First-principles data

B/Cu(111) penetration TS, boron coverage 2.0 nm⁻², connecting the most favorable sites at most 2.15 Å and 2.15–4.3 Å beneath the surface by rev-vdW-DF2 -> B local-mode frequency, lower of two normal to the migration path, host frozen 469 cm-1, higher frequency of the two B modes orthogonal to the reaction coordinate in a rigid host 613 cm-1
atomic boron adsorbed on the aluminum-terminated (110) surface of Al$_3$Ta, B areal density 1.4 nm⁻², minimum-energy site by rev-vdW-DF2 -> lowest of three vibrational eigenfrequencies with only the B atom free to move 357 cm-1, middle of the three vibrational frequencies of B (host atoms fixed) 486 cm-1, vibrational wavenumber of B in the frozen host (highest of its three modes) 493 cm-1